Calculated properties

Formula	Symmetry	System	Functional	Result
ordered Sr0.5Ca1.5ZnAs2	Amm2	-	PBE+D3(BJ)	average volume per atom 28.2 Å^3/atom
Rb2NiTe2	Immm	-1% [010] uniaxial strain	PBE0	calculated direct gap Eg,dir 2.759 eV